r²SCAN run on Al5Pd in I4/mcm, #140, Ni substitutional on Pd, 1 in 8 finished: a = 6.341 Å, c = 9.927 Å, mean dopant–neighbour distance over the 10 closest atoms = 2.549 Å, atomic volume change ΔΩ/Ω_0 = -0.942 %